First-principles data

crystal; symmetry; theory; X-ray linear dichroism (XLD) at the nitrogen K edge [Mb]; Bethe-Salpeter exciton binding energy E_b of the first N 1s absorption peak [eV]
CaAl3(NO2)F12; C2/m; BSE on r2SCAN; 23.31; 10.1
NF7C; Cm, no. 8; BSE on r2SCAN; 17.39; 9.5